PBEsol on HSE06 geometries gives Ge incorporated on the Al sublattice neighboring Si incorporated on the Al sublattice (Ge_Al–Si_Al) in alpha-Al2O3 (charge -1, spin 1/2, about C3 symmetry, nucleus: Al with 6 O at 1.81 to 1.99 Å, 4.09 Å from the atom with the most spin, mean of 3 alike) (remark: this charge is never the stable one) a quadrupole coupling eQVzz/h of ²⁷Al of -4.60 MHz and a net spin on the atom (in its Voronoi cell) of 0.001 electrons.